terbium thiophosphate (I41/acd) by DFT-HSE06 (remark: 4f levels left out) -> computed band gap E_g 3.21 eV
Zr5NiSn3 (P63/mcm) by DFT-PBEsol -> computed band gap E_g 0.00 eV